At the r²SCAN level, MgBe2Br6 [Pmm2] shows an electronic part of the relative permittivity (ε$_{el}$) of 3.16.
At the the learned potential PET-MAD, at its own relaxed structure and not DFT's level, KMo$_{2}$ReTe$_{3}$ [P2$_{1}$/m] shows a mean atomic volume of the MLFF-optimized structure of 26.89 Å3/atom, a formation energy ΔE$_{f}$ with structures relaxed and evaluated by a machine-learned interatomic potential of -0.496 eV atom⁻¹ and a formation energy with respect to competing phases, with relaxations and energies from the same ML interatomic potential of 37 meV/atom.
At the r²SCAN+rVV10 level, BaMgAs2O7 [P-1] shows a ρ of 4.86 g/cm3, an energy relative to the most stable decomposition products of 7 meV/atom and a cohesive energy of 4.96 eV atom⁻¹.
According to HSE06, AgCdI3 [Cc] has a computed smallest direct gap of 2.93 eV, a ρ of 4.80 g/cm3 and an energy relative to the most stable decomposition products of 16 meV/atom.
According to r²SCAN, Ti$_{2}$VB$_{4}$ [Imm2] has a ρ(300 K) of 13.1 μΩ-cm.
At the r²SCAN, from the optical spectrum level, LuNb2AlC2 [P63/mmc] shows a plasma frequency of the Drude term of 4.13 eV.
According to Boltzmann equation in PET-MAD, on a structure that the potential relaxed and DFT didn't, NaZnP [P4/nmm] (temperature: 300, grain: 50) has a relative coherence contribution to the lattice thermal conductivity at room temperature (BTE, machine-learned potential) of 4 %, a relative contribution of four-phonon processes to the scattering of heat-carrying modes at room temperature, from the Boltzmann transport equation with a machine-learned potential of 8 %, a cutoff MFP giving half of the total lattice thermal conductivity at room temperature by the BTE with a machine-learned force field of 15.6 nm and an average lattice thermal conductivity at room temperature for a grain size of 50 nm (BTE, machine-learning potential) of 2.28 W/m·K.
At the PBE level, Ba4Hg3 [I-43d] shows a net magnetization of 0.00 μB/atom.
According to r²SCAN+rVV10, La$_{3}$Cu$_{4}$P$_{4}$O$_{2}$ [I4/mmm] has an E$_{f}$ of -1.59 eV atom⁻¹.
According to PBEsol, ZrSi [Fm$\bar{3}$m] has a thermal pressure coefficient at room temperature (PBEsol) of 2.45 MPa/K.
According to HSE06, TaSe$_{2}$Br$_{2}$ [C2/m] has a computed smallest direct gap of 1.52 eV.
At the r²SCAN level, Sc$_{2}$Zr$_{2}$N$_{2}$S$_{3}$ [R$\bar{3}$m] shows an average volume per atom of 16.1 Å3/atom.
According to PBEsol, PdAg$_{2}$Hg [P4/mmm] has a ρ(300 K) of 4.9 μΩ-cm.
According to r²SCAN+rVV10, BaAc$_{2}$Te$_{2}$Se [Immm] has a net magnetization of 0.00 μB/atom.
According to a calculation of effective masses (r²SCAN on HSE06+D3's structure, without spin-orbit coupling), GaSeCl [Pnnm] has a smallest principal effective mass of holes of 1.03 mₑ, a hole effective mass in the heaviest direction of 4.41 mₑ, a separation ΔE between the top valence band and the next lower band at the hole band edge of 0.06 eV, a minimum interband spacing to the next-higher band over near-edge electron states of 0.36 eV and a minimum splitting between the top two valence bands near the VBM of 0.00 eV.
According to PBE, V$_{2}$Si [I4/mmm] has a ρ of 5.50 g/cm3, an energy relative to the most stable decomposition products of 114 meV/atom, a cohesive energy of 5.54 eV atom⁻¹ and an electronic density of states at the Fermi level N(E$_{F}$) of 0.58 per eV per atom. Experimentally, V2Si (phase not stated) has a density of 5.48 g/cm³ (288 to 298 K).